First-principles data

Q: What does r2SCAN+rVV10 give for a (11-20) slab of ZnKP in P63/mmc, No. 194 (slab thickness = 4.0 Å)?
A: The theoretical smallest direct gap is 1.743 eV.